Computed values

monoclinic HfO₂ (#14), titanium–lithium complex (Ti_Hf–Liᵢ), ground-state structure at each charge state q / DD-r2SCAN (remark: the supercell may bias an open shell's anisotropy; not checked against measurements) / dE_f/dε_∥ ((001) biaxial strain, tension positive, charge state -1, EF = E_VBM): -82 meV/% / linear coefficient of E_f(ε) for uniaxial stress in the [100] direction, ε > 0 in tension, charge state -1, εF at the VBM: -92 meV/%
sapphire (Al₂O₃), yttrium–yttrium complex (Y_Al–Y_Al), ground-state structure at each charge state q / HSE06 hybrid DFT (remark: the supercell may bias an open shell's anisotropy; not checked against measurements) / dE_f/dε_∥ ((001) biaxial strain, tension positive, charge state +1, EF = E_VBM): -759 meV/% / lowest slope of formation energy vs. tensile strain among defect orientations, uniaxial stress along [100], charge +1, Fermi level at the valence band maximum: -302 meV/% / formation energy change per unit tensile strain under [100] uniaxial stress, highest value over orientations, q = +1, EF at the valence band maximum: -246 meV/%
alpha-quartz GeO₂ (#152), nitrogen–yttrium complex (N_O–Y_Ge), ground-state structure at each charge state q / DD-r2SCAN (remark: the supercell may bias an open shell's anisotropy; not checked against measurements) / rate of change of formation energy with (001) in-plane biaxial tensile strain at charge 0: -98 meV/% / strain derivative of the defect formation energy for uniaxial stress along [100] (tensile strain positive), charge state 0, minimum over defect orientations: -72 meV/% / rate of change of the formation energy with uniaxial-stress tensile strain along [100], q = 0, highest value over orientations: 35 meV/%
HfSiO₄ (#141), boron–nitrogen complex (B_Si–N_O), ground-state structure at each charge state q / DD-r2SCAN (remark: the supercell may bias an open shell's anisotropy; not checked against measurements) / dE_f/dε_∥ ((001) biaxial strain, tension positive, charge state -1, EF = E_VBM): 43 meV/% / lowest slope of formation energy vs. tensile strain among defect orientations, uniaxial stress along [100], charge -1, Fermi level at the valence band maximum: -5 meV/% / formation energy change per unit tensile strain under [100] uniaxial stress, highest value over orientations, q = -1, EF at the valence band maximum: 45 meV/%
rhombohedral LaAlO₃, zinc atom occupying an aluminum lattice site (Zn_Al), ground-state structure at each charge state q / HSE06 hybrid DFT (remark: rough, as the host's stress is far from linear; the supercell may bias an open shell's anisotropy; not checked against measurements) / dE_f/dε_∥ ((001) biaxial strain, tension positive, charge state +1, EF = E_VBM): -206 meV/% / lowest slope of formation energy vs. tensile strain among defect orientations, uniaxial stress along [100], charge +1, Fermi level at the valence band maximum: -68 meV/% / formation energy change per unit tensile strain under [100] uniaxial stress, highest value over orientations, q = +1, EF at the valence band maximum: -18 meV/%
β-Ga2O3 (C2/m), Fe on Ga's site next to Ge on Ga's site, in its lowest form at each charge / r2SCAN meta-GGA (remark: the supercell may bias an open shell's anisotropy; not checked against measurements) / rate of change of formation energy with (001) in-plane biaxial tensile strain at charge 0: -73 meV/% / strain derivative of the defect formation energy under uniaxial tension along [100], charge state 0: -15 meV/%
rock-salt MgO, fluorine–titanium complex (F_O–Ti_Mg), ground-state structure at each charge state q / HSE06 hybrid DFT (remark: the supercell may bias an open shell's anisotropy; not checked against measurements) / dE_f/dε_∥ ((001) biaxial strain, tension positive, charge state +1, EF = E_VBM): -78 meV/% / linear coefficient of E_f(ε) for uniaxial stress in the [110] direction, ε > 0 in tension, charge state +1, εF at the VBM: -37 meV/%
Si2N2O (Cmc21), Bi on Si's site, in its lowest form at each charge / DD-r2SCAN (remark: the supercell may bias an open shell's anisotropy; not checked against measurements) / rate of change of formation energy with (001) in-plane biaxial tensile strain at charge 0: -240 meV/% / strain derivative of the defect formation energy under uniaxial tension along [100], charge state 0: -146 meV/%
bixbyite In₂O₃, nitrogen–zinc complex (N_O–Zn_In), ground-state structure at each charge state q / DD-r2SCAN (remark: the supercell may bias an open shell's anisotropy; not checked against measurements) / lower bound over defect orientations of the formation energy change per unit tensile biaxial strain in the (001) plane, charge +3, Fermi level at VBM: -162 meV/% / maximum dE_f/dε over defect orientations for biaxial tensile strain in the (001) plane, q = +3, EF at the VBM: -40 meV/% / lowest slope of formation energy vs. tensile strain among defect orientations, uniaxial stress along [110], charge +3, Fermi level at the valence band maximum: -75 meV/% / formation energy change per unit tensile strain under [110] uniaxial stress, highest value over orientations, q = +3, EF at the valence band maximum: 13 meV/%
cuprite (Cu₂O), chlorine–vacancy complex (Cl_O–V_O), ground-state structure at each charge state q / DD-r2SCAN (remark: the supercell may bias an open shell's anisotropy; not checked against measurements) / minimum dE_f/dε over defect orientations for biaxial tensile strain in the (001) plane, charge state 0: 7 meV/% / (dE_f/dε_∥)_max over orientations, (001) biaxial strain, tension positive, q = 0: 53 meV/% / strain derivative of the defect formation energy for uniaxial stress along [110] (tensile strain positive), charge state 0, minimum over defect orientations: -40 meV/% / rate of change of the formation energy with uniaxial-stress tensile strain along [110], q = 0, highest value over orientations: 56 meV/%
rutile SnO2 (P42/mnm), Au on Sn's site, in its lowest form at each charge / HSE06 hybrid DFT (remark: the supercell may bias an open shell's anisotropy; not checked against measurements) / rate of change of formation energy with (001) in-plane biaxial tensile strain at charge 0: 55 meV/% / strain derivative of the defect formation energy under uniaxial tension along [100], charge state 0: 11 meV/%
ordered Hf₀.₅Zr₀.₅O₂ (#7), tantalum–vacancy complex (Ta_Hf–V_Zr), ordered phase of the alloy, minimum-energy defect configuration at each q / r2SCAN meta-GGA (remark: the supercell may bias an open shell's anisotropy; not checked against measurements) / dE_f/dε_∥ ((001) biaxial strain, tension positive, charge state -4, EF = E_VBM): -76 meV/% / linear coefficient of E_f(ε) for uniaxial stress in the [100] direction, ε > 0 in tension, charge state -4, εF at the VBM: 64 meV/%
low quartz (SiO₂), boron–tin complex (B_Si–Sn_Si), ground-state structure at each charge state q / r2SCAN meta-GGA (remark: the supercell may bias an open shell's anisotropy; not checked against measurements) / rate of change of formation energy with (001) in-plane biaxial tensile strain at charge 0: 12 meV/% / strain derivative of the defect formation energy for uniaxial stress along [100] (tensile strain positive), charge state 0, minimum over defect orientations: -22 meV/% / rate of change of the formation energy with uniaxial-stress tensile strain along [100], q = 0, highest value over orientations: 45 meV/%
hexagonal La₂O₃ (#164), hafnium–vacancy complex (Hf_La–V_O), ground-state structure at each charge state q / DD-r2SCAN (remark: the supercell may bias an open shell's anisotropy; not checked against measurements) / dE_f/dε_∥ ((001) biaxial strain, tension positive, charge state +2, EF = E_VBM): 252 meV/% / lowest slope of formation energy vs. tensile strain among defect orientations, uniaxial stress along [100], charge +2, Fermi level at the valence band maximum: 48 meV/% / formation energy change per unit tensile strain under [100] uniaxial stress, highest value over orientations, q = +2, EF at the valence band maximum: 50 meV/%
monoclinic ZrO2 (P21/c), La on Zr's site next to Nb on Zr's site, in its lowest form at each charge / DD-r2SCAN (remark: the supercell may bias an open shell's anisotropy; not checked against measurements) / dE_f/dε_∥ ((001) biaxial strain, tension positive, charge state -1, EF = E_VBM): -243 meV/% / linear coefficient of E_f(ε) for uniaxial stress in the [100] direction, ε > 0 in tension, charge state -1, εF at the VBM: -103 meV/%
cubic Sc₂O₃ (#206), aluminum–vacancy complex (Al_Sc–V_O), ground-state structure at each charge state q / DD-r2SCAN (remark: the supercell may bias an open shell's anisotropy; not checked against measurements) / lower bound over defect orientations of the formation energy change per unit tensile biaxial strain in the (001) plane, charge +1, Fermi level at VBM: 68 meV/% / maximum dE_f/dε over defect orientations for biaxial tensile strain in the (001) plane, q = +1, EF at the VBM: 120 meV/% / lowest slope of formation energy vs. tensile strain among defect orientations, uniaxial stress along [110], charge +1, Fermi level at the valence band maximum: 17 meV/% / formation energy change per unit tensile strain under [110] uniaxial stress, highest value over orientations, q = +1, EF at the valence band maximum: 69 meV/%
β-Si₃N₄ (#176), carbon–hafnium complex (C_Si–Hf_Si), ground-state structure at each charge state q / HSE06 hybrid DFT (remark: the supercell may bias an open shell's anisotropy; not checked against measurements) / dE_f/dε_∥ ((001) biaxial strain, tension positive, charge state +1, EF = E_VBM): -261 meV/% / lowest slope of formation energy vs. tensile strain among defect orientations, uniaxial stress along [100], charge +1, Fermi level at the valence band maximum: -213 meV/% / formation energy change per unit tensile strain under [100] uniaxial stress, highest value over orientations, q = +1, EF at the valence band maximum: 88 meV/%